Simulation summary

GaIn$_4$P$_2$As$_3$ (space group No. 1), Ge-for-P substitution (next to 1 Ga and 3 In), 1/6 substitution
functional: PBEsol+D3(BJ)
remark: doubtful: it includes the strain energy of another functional's geometry
substitution energy E$_{sub}$: 1.1 eV

Al$_2$GaB$_2$As$_5$(11-20) (space group No. 160), d$_{slab}$ = 7.5 Å
functional: DFT (PBEsol)
electron affinity: 4.4 eV